CaLaRhCu in Amm2, No. 38 by r²SCAN => permittivity at 633 nm (ε1) -0.13, permittivity at 633 nm (ε2) 17
La₂PdPtCu in P2₁/m, No. 11 by r²SCAN => permittivity at 633 nm (ε1) 0.35, permittivity at 633 nm (ε2) 13
La₄P₂Te in R3̄m, No. 166 by r²SCAN+rVV10 => permittivity at 633 nm (ε1) 3.6, permittivity at 633 nm (ε2) 5.2
Zr₄PtCu in P4/mmm, No. 123 by r²SCAN => permittivity at 633 nm (ε1) -0.69, permittivity at 633 nm (ε2) 31
ScZrPd2Sn2 in R3m by r²SCAN => permittivity at 633 nm (ε1) 14, permittivity at 633 nm (ε2) 13
Sr₂Au₃P in Fmmm, No. 69 by r²SCAN => permittivity at 633 nm (ε1) -1.1, permittivity at 633 nm (ε2) 15
Ti₃GaO in Cmcm, No. 63 by r²SCAN => permittivity at 633 nm (ε1) 2.6, permittivity at 633 nm (ε2) 21
Sr₂SnAs₂ in P4/mbm, No. 127 by r²SCAN+rVV10 => permittivity at 633 nm (ε1) 3.7, permittivity at 633 nm (ε2) 13
Zr₂Ru₅InSi₂ in P4/mbm, No. 127 by r²SCAN => permittivity at 633 nm (ε1) 13, permittivity at 633 nm (ε2) 23
La₂Ir₄GaSn₃ in P4̄m2, No. 115 by r²SCAN => permittivity at 633 nm (ε1) 1.3, permittivity at 633 nm (ε2) 17
Y2W2C3 in C2/m by r²SCAN => permittivity at 633 nm (ε1) -1.6, permittivity at 633 nm (ε2) 14
Rh₂FeSi in I4/mmm, No. 139 by r²SCAN => permittivity at 633 nm (ε1) 9.8, permittivity at 633 nm (ε2) 19
Zr₃Ir₇Si₄ in C2/m, No. 12 by r²SCAN => permittivity at 633 nm (ε1) 9.4, permittivity at 633 nm (ε2) 21
Ca₂MgAsN in P4/mmm, No. 123 by r²SCAN => permittivity at 633 nm (ε1) 9.5, permittivity at 633 nm (ε2) 2.3
Ca₂Zn₃Ga in Cm, No. 8 by r²SCAN => permittivity at 633 nm (ε1) -6.5, permittivity at 633 nm (ε2) 25
L21 ScCu₂Ga by r²SCAN => permittivity at 633 nm (ε1) -0.11, permittivity at 633 nm (ε2) 17
Ti₂NbRh₂Al₅ in P4/mbm, No. 127 by r²SCAN => permittivity at 633 nm (ε1) 1.5, permittivity at 633 nm (ε2) 25
AgZn2Al in R-3m by r²SCAN => permittivity at 633 nm (ε1) -31, permittivity at 633 nm (ε2) 27
IrCu₃Zn₄ in Pmma, No. 51 by r²SCAN => permittivity at 633 nm (ε1) -12, permittivity at 633 nm (ε2) 14
La₂Ni₄SbAs₃ in P4̄m2, No. 115 by r²SCAN => permittivity at 633 nm (ε1) 3.4, permittivity at 633 nm (ε2) 15
TaWGe in P6̄2m, No. 189 by r²SCAN => permittivity at 633 nm (ε1) 17, permittivity at 633 nm (ε2) 29
Sr₂Ir₃PdSi₄ in P4̄m2, No. 115 by r²SCAN => permittivity at 633 nm (ε1) -10, permittivity at 633 nm (ε2) 11
ScNi₅P₂ in Immm, No. 71 by r²SCAN => permittivity at 633 nm (ε1) -3.5, permittivity at 633 nm (ε2) 16
MnRh₃H₄ in Pm3̄m, No. 221 by r²SCAN => permittivity at 633 nm (ε1) 2.4, permittivity at 633 nm (ε2) 26